First-principles data

Within rev-vdW-DF2, the band of the bend of CH bonded to two C and Ru (the 6th highest in wavenumber of 6 such; 5 modes per cell) at the reacting site after the step O-H* + RuCp2 → O-Ru(C5H5)* + CpH on hydroxylated (-111) face of monoclinic-phase HfO2 with singly coordinated OH at 2.3 nm⁻² and bridging OH at 2.3 nm⁻² (simulation cell of 1.3 nm²) (remark: not checked against measurements; the product may have lower forms) is found to have an infrared intensity (per cell, field normal to the surface) of 28 km/mol.